gas-phase reaction MoO(OtBu)4 → MoO(OH)(OtBu)3 + Me2C=CH2; PBE0-D3(BJ); absolute wavenumber of the transition state's imaginary normal mode: 418 cm-1; interatomic distance between carbon and hydrogen in the transition state, for the bond that breaks: 1.168 Å; interatomic distance between oxygen and carbon in the transition state, for the bond that breaks: 2.891 Å; forming O-H bond length in the transition state: 1.660 Å